formula  case  theory  remark  result
otherwise H-covered Si(001)-2×1 with rebonded SB steps  reaction Si2H6(g) → SiH3* + SiH3* (dissociative adsorption) at the two atoms of the upper terrace's last dimer (bare Si and bare Si), 4.73 nm² cell  HSE06-D3(BJ)//r2SCAN+rVV10 with a CCSD(T) cluster correction  not checked against measurements  adsorption energy before reaction (negative if bound) -0.25 eV; reaction energy (from the separated reactants to the product) -2.54 eV
hydroxylated (101) surface of α-cristobalite SiO2, 4.9 OH nm⁻², all single silanols  reaction O-H* + ZrCp(NMe2)3 → O-Zr(C5H5)(NMe2)2* + HNMe2 (first ligand exchange), A = 1.63 nm² per surface cell  rev-vdW-DF2//r2SCAN+rVV10  not checked against measurements  adsorption energy before reaction (negative if bound) -1.01 eV; reaction energy (from the separated reactants to the separated products) -1.41 eV; reaction energy (from the separated reactants to the separated products, at the best site found) -1.69 eV; reaction energy (from the separated reactants to the adsorbed products, before desorption) -1.21 eV; desorption energy of the gaseous product -0.19 eV